Computed values

[PET-OMAD-S+D3(BJ) (machine-learned potential)] BaZnBiH (space group P3m1, No. 156): mean atomic volume = 22.5 Å³/atom
[r2SCAN meta-GGA] CaF2-type PtAl2: density of states N(E) averaged over approximately EF ± 0.4 eV = 0.377 states/eV per atom, isotropic shear modulus μ (Hill approximation) = 44.61 GPa, aggregate Young's modulus Y (VRH) = 121.2 GPa, c11 = 192.8 GPa, c12 = 118.3 GPa, c44 = 50.33 GPa